Calculated properties

When a C atom (in C2H5Zn; bonded to 3 H and C) of the adsorbed product of the step ZnEt2 → ZnEt* + Et* on clean wurtzite ZnO(10-10) (at a coverage of 0.75/nm²) is calculated with PBEsol ΔSCF on r2SCAN+rVV10 geometries (remark: its lab check passed, but had no case like this; the product may have lower forms), the C 1s binding energy (referenced to the vacuum level of the adsorbate-free surface, calibrated to one measured line) is 290.01 eV. We ran binary-encounter-Bethe (BEB) theory on G0W0 levels//ωB97X-D3(BJ) on gaseous GeI3 (name: triiodogermyl radical) (remark: not checked against measurements) and found that its total ionization cross section at an incident electron energy of 10 eV is 0.320 Å², its total ionization cross section at an incident electron energy of 12 eV is 2.64 Å², its total ionization cross section at an incident electron energy of 15 eV is 6.90 Å², its total ionization cross section at an incident electron energy of 20 eV is 12.2 Å², its total ionization cross section at an incident electron energy of 30 eV is 17.9 Å² and its total ionization cross section at an incident electron energy of 50 eV is 20.6 Å². When a nearest-neighbor Y_Al–N_i pair in wurtzite AlN in P63mc (charge -1, atom: N with 1 N at 1.49 Å, 2 Al at 1.76 to 1.87 Å and 1 Y at 2.19 Å, part of the defect) is calculated with r2SCAN ΔSCF (remark: such values missed their lab check), the binding-energy shift of the N 1s photoemission peak from its position in the defect-free material is -0.94 eV, the initial-state component of the nitrogen 1s XPS chemical shift, referenced to the defect-free host is -0.87 eV and the final-state term of the N 1s CLS (referenced to the defect-free bulk) is -0.07 eV. When cation–anion codoped Pca2₁ ZrO2 (Ta on 6.25% of cation sites, N on 3.12% of anion sites) (cell relaxed to zero stress, single Zr30Ta2O62N2 SQS, all units switched together via the tetragonal structure) is calculated with r2SCAN+rVV10 (remark: this method missed its lab check; real films switch at far lower fields), the forward-switching intrinsic Ec, from the steepest gradient of the energy–polarization path is 9.3 MV/cm and the intrinsic coercive field for backward switching, from the steepest slope of the energy path is 11.4 MV/cm. We ran DFT (r2SCAN) on As on O's site in monoclinic ZrO2 in P21/c (on the O site with 3 Zr neighbours at a mean 2.09 Å, net spin 1 μB at charge +6 and 0 μB at charge +5, in a metastable form at charge +6) (remark: it has rearranged away from the named sites; one charge is never the lowest (negative U); an unsure charge correction; one charge would lose its carrier to a band; from an extrapolated curve; such values missed their lab check) and found that its Franck–Condon energy EFC in final charge state +6, from the ground-state geometry of initial charge state +5 is 0.84 eV and its Huang–Rhys factor S for relaxation in charge state +6 from the geometry of charge state +5 is 21. When an O atom (bonded to 1 In and 3 Zn; 3.64 Å from the defect) at interstitial H (charge -1; as H on metal; nearest metals Zn at 1.7 Å, Ga at 1.9 Å, Zn at 2.4 Å, Ga at 2.5 Å and In at 3.4 Å) in amorphous In-Ga-Zn oxide (In:Ga:Zn = 1:2:1) is calculated with DFT (r2SCAN) (remark: not checked against measurements; a learned potential made the glass; usually not the lowest form at this charge; without the cell's charged background, about 0.2 eV higher per unit of positive charge; with the core hole its sign may differ), the initial-state contribution to the O 1s binding energy shift from the average over O atoms in the defect-free film is -0.45 eV and the O 1s BE shift (initial state only, same atom, defective minus pristine) is -0.08 eV. When AsH3 on clean GaN(10-10) (molecular adsorption, coverage 1.01 nm⁻²) is calculated with r2SCAN+rVV10, the E_def,surf is 0.14 eV, the molecular deformation energy on adsorption is 0.11 eV, the adsorbate-slab interaction energy, excluding deformation energies is -1.13 eV, the ΔEc,nl on adsorption (nonlocal dispersion term) is -0.21 eV, the change in vibrational zero-point energy (ZPE) due to adsorption is 0.07 eV and the highest harmonic vibrational frequency of the adsorbate is 2296 cm⁻¹. When an individual Cl atom on the (10-10) surface of Ru is calculated with RPBE (remark: the same calculation in r2SCAN+rVV10 missed its lab check on barriers; the slab's magnetism may be an artefact), the lowest-barrier direction's hop activation energy is 0.501 eV. We ran DFT (r2SCAN) on an unsupported (100) film with a thickness of 1.07 nm, made of Cu in Fm-3m (6 atomic planes, ordered array of 7.8 N adatoms per nm² on the upper surface) (remark: the adsorbed layer is unstable against desorbing as molecules) and found that its vertical distance of nitrogen above the slab's uppermost atom is 0.23 angstrom and its closest contact distance from adsorbed nitrogen to any copper atom is 1.80 angstrom. We ran rev-vdW-DF2 on Ni(CH2CHCH2)/SiCl-covered δ-Ni2Si(100) (b < a < c, Ni-terminated, 8.6 SiCl/nm²) (in-plane cell area 1.05 nm²) (remark: the layer rearranges into a lower form than its reference) and found that its net Bader charge of the adsorbate is 0.63 e, its Δφ on adsorption is -1.46 eV and its highest harmonic wavenumber of the adsorbate is 3119 cm⁻¹. We ran r2SCAN+rVV10//rev-vdW-DF2 on Me-amd* + NH3* → HMe-amd* + NH2* on the Co(0001) surface (HMe-amd: N,N'-dimethylacetamidine, Me-amd: N,N'-dimethylacetamidinate) (remark: not checked against measurements) and found that its reaction energy relative to isolated adsorbed species, without coadsorbate interactions is 0.31 eV. We ran r2SCAN+rVV10 on rescaled rev-vdW-DF2 geometries on Pd in place of one Ni atom 3.8 Å below the Si-terminated NiSi2(111) surface (remark: the same calculation in rev-vdW-DF2 missed its lab check on pure metals) and found that its incorporation energy of Pd in place of Ni with respect to crystalline Pd and ferromagnetic crystalline Ni is 0.84 eV. We ran rev-vdW-DF2 on Cu5 supported on trimethylsilylated α-cristobalite SiO2(101) with OSiMe3 and OH surface densities of 2.4 and 2.4 nm⁻², respectively (most favorable adsorption geometry found, cluster unreacted with the surface) (remark: the same calculation in r2SCAN+rVV10 missed its lab check; an atom lies within the surface; may include a change of the surface itself; includes the cost of raising sunken adatoms to the surface; a cluster changed between flat and heaped in this method; the flat form isn't level) and found that its energy released per atom when isolated adatoms aggregate into the cluster (positive if exothermic) is 1.46 eV. When a nearest-neighbor Ti_Hf–V_O pair in o-HfO2 in Pca21 (charge -2, spin 1, on the O site with 4 Hf at a mean 2.18 Å, about C1 symmetry, nucleus: O with 3 Hf at 2.02 to 2.15 Å, 3.5 Å from the atom with the most spin) is calculated with DD-PBE0 on HSE06 geometries (remark: the electron may be partly the host's own), the ¹⁷O isotropic hyperfine coupling constant is -3.13 MHz, the ¹⁷O dipolar hyperfine coupling T (A∥ = a_iso + 2T) is -0.93 MHz, the electric quadrupole interaction constant eQV_zz/h of O-17 is 1.63 MHz and the integrated spin magnetization in the atom's Voronoi volume is 0.021 electrons. We ran HSE06 ΔSCF on r2SCAN geometries on a Ga atom (with a share of the trapped electrons; neighbours O at 1.92, 1.93 and 1.94 Å; nearest metal Zn at 2.56 Å; 1.55 Å from the defect) at an O vacancy (charge 0; the missing O was bonded to 2 Ga and 2 Zn; nearest metals Zn at 1.5 Å, Ga at 1.5 Å, Zn at 2.3 Å, Ga at 2.3 Å and Ga at 3.5 Å) in amorphous 1:3:2 indium-gallium-zinc oxide (remark: not checked against measurements; a learned potential made the glass) and found that its Ga 2p core-level binding energy shift relative to the Ga average in the defect-free film is -0.60 eV. We ran PBEsol + non-self-consistent spin-orbit coupling on rescaled r2SCAN geometries on an unsupported (10-10) film with a thickness of 0.84 nm, made of MoP in P-6m2 (asymmetric slab of 6 atomic layers, ordered O adlayer of 9.7 atoms/nm² on the P-terminated top surface, T = 300 K, transport along [1-210]) (remark: not checked against measurements) and found that its width-normalised Sharvin conductance GSh/W is 5.84 G₀/nm, its area-specific ballistic conductance G_bal/A is 0.542 ×10¹⁵ S/m², its area-normalized ballistic conductance relative to bulk is 0.864, its relative conductivity σ/σ_bulk (constant-τ approximation, same τ for both) is 0.581 and its fraction of the adsorbate-free film's ballistic conductance along the same lattice direction is 0.740. When Si–N bond cleavage in the silicon oxynitride cluster model Si(OSiH3)(NH2)2-NHSiH3 by H3PO4 together with H3O⁺ in aqueous solution (associative mechanism, 3 additional explicit waters, preformed etchant complex at 1 mol/L) is calculated with r2SCAN-D4/SMD//B3LYP-D4 (remark: this method missed its lab check), the G_rel of the 3rd intermediate (adduct, T = 25 °C, zero at isolated reactants) is -64.7 kJ mol⁻¹, the Gibbs free energy change at 25 °C on going from the separated reactants to transition state 4 (breaking of the Si-O bond) is -39.1 kJ mol⁻¹, the G_rel of the 4th intermediate (adduct, 25 °C, separated reactants as reference) is -68.8 kJ mol⁻¹, the ΔG(TS5) vs. separated reactants (H transfer, 25 °C) is -71.4 kJ mol⁻¹, the Gibbs free energy of the fifth intermediate (adduct) relative to the separated reactants at 25 °C is -67.2 kJ mol⁻¹ and the Gibbs energy of the sixth transition state relative to the separated reactants (Si-O forms, 25 °C) is -38.4 kJ/mol. We ran hybrid DFT (HSE06) on a nearest-neighbor B_C–Ge_C pair in C in Fd-3m (ground-state configuration in each charge state) and found that its ε(+1/0) − E_VBM at ΔV/V = -1.5% (hydrostatic) is 0.492 eV, its ε(+1/0) − E_VBM at ΔV/V = +1.5% (hydrostatic) is 0.463 eV, its charge transition level ε(+1/0) relative to the VBM at -2% biaxial strain in the (001) plane, most favorable defect orientation is 0.413 eV, its charge transition level ε(+1/0) relative to the VBM at +2% biaxial strain in the (001) plane, most favorable defect orientation is 0.227 eV, its ε(+1/0) − E_VBM for the lowest-energy orientation under [110] uniaxial stress at -1% strain is 0.471 eV and its ε(+1/0) − E_VBM for the lowest-energy orientation under [110] uniaxial stress at +1% strain is 0.431 eV. We ran HSE06 on r2SCAN geometries on an O atom (bonded to 2 In, 1 Ga and 1 Zn at 1.93 to 2.17 Å) in amorphous 3:2:1 indium-gallium-zinc oxide (melt-quench model no. 3, without defects) (remark: such values missed their lab check; a learned potential made the glass) and found that its ¹⁷O NMR quadrupolar coupling parameter C_Q is 2.71 MHz. When interstitial helium at the 90° Shockley partial with an silicon core in SiC in F-43m (Burgers vector 1/6⟨112⟩, line along ⟨110⟩, glide plane (111), core structure: glide set, with the double-period reconstruction, one defect per 12.3 Å of line) is calculated with DFT (r2SCAN), the shortest interatomic distance from He in the bulk crystal (charge state 0) is 1.94 angstrom, the Löwdin partial charge of He in the bulk for the 0 charge state is 0.14 e and the bulk defect relaxation volume (q = 0) is 3.9 Å^3. When initially bare amorphous Al2O3, after replacing 5.4 O per nm² by 2 Cl each (1.11 nm² cell) is calculated with r2SCAN+rVV10 (remark: a rebuilt layer, which a real surface needn't reach; one patch of a glass that a learned potential made), the number of cleaved back bonds in the supercell is 8. When an added Mg atom (bonded to 5 O at 2.10 to 2.22 Å and 1 H at 2.14 Å; 3.7 Å into the bixbyite In2O3 from the interface) at Mg on In's site with added H (charge 0; 3.8 Å into the bixbyite In2O3 from the interface) in a stack of amorphous Al2O3 on bixbyite In2O3(001) is calculated with hybrid DFT (HSE06) (remark: one small model of the interface), the ground-state intrinsic atomic orbital (IAO) charge on the magnesium atom is 1.67 e. When W in Pm-3n (A15 structure, in shear on (001) along [010], other stresses relaxed) is calculated with RPBE, the true (Cauchy) shear stress when sheared by 42% is 20.3 GPa. When the point defect Cd_Ga in beta-Ga2O3 (charge 0, spin 1/2, on the Ga site with 6 O at a mean 2.00 Å, about C1 symmetry, nucleus: O with 3 Ga at 1.85 to 2.05 Å and 1 Cd at 2.21 Å, 3.07 Å from the atom with the most spin) is calculated with hybrid DFT (HSE06), the p-orbital spin population in the atom's PAW sphere is 0.042 electrons.